According to vdW-DF3-opt2, CuNb8Si2S16F6 [P-3m1] has an exfoliation energy of 8.2 meV/Å².
At the r2SCAN+U+rVV10 level, cobalt oxide (Co2O3) [I-4m2] shows an exfoliation energy of 32.0 meV/Å².
At the r2SCAN+rVV10 level, Cu3ZnTi24Se48I [Pm] shows an exfoliation energy of 6.4 meV/Å².
According to r2SCAN+D4, TaSe3 [P21/m] has an exfoliation energy of 19.4 meV/Å².
At the r2SCAN+D4 level, Te3SO12 [P-1] shows an exfoliation energy of 11.6 meV/Å².
According to r2SCAN+D4, titanium niobium telluride (TiNbTe4) [C2/m] has an exfoliation energy of 18.0 meV/Å² and an E_exf (no vdW term) of 5.9 meV/Å².
According to r2SCAN+rVV10, K5YZr3Se8 [P3m1] has an exfoliation energy of 36.1 meV/Å² and an E_exf (no vdW term) of 30.9 meV/Å².
According to r2SCAN+rVV10, BiInSe2 [P21/m] (orbitals: Bi In Se) has an exfoliation energy of 35.4 meV/Å², a relative Bi-s weight at the valence band edge of the isolated layer of 3 %, a Bi p-projected share of the highest occupied states of the isolated monolayer of 3 %, a relative In-s weight at the valence band edge of the isolated layer of 32 %, an In p-projected share of the highest occupied states of the isolated monolayer of 7 % and a relative Se-s weight at the valence band edge of the isolated layer of 1 %.
At the r2SCAN+rVV10 level, Ta4Se9 [R3m] shows an exfoliation energy of 17.0 meV/Å².
According to r2SCAN+rVV10, cadmium palladium telluride (CdPd2Te6) [R-3] has an exfoliation energy of 37.6 meV/Å² and an E_exf (no vdW term) of 21.0 meV/Å².
At the r2SCAN+D4 level, gallium iridium telluride (GaIrTe4) [P2/m] shows an exfoliation energy of 35.3 meV/Å² and an E_exf (no vdW term) of 19.4 meV/Å².
At the r2SCAN+rVV10 level, NaSH [P4/nmm] shows an exfoliation energy of 12.4 meV/Å².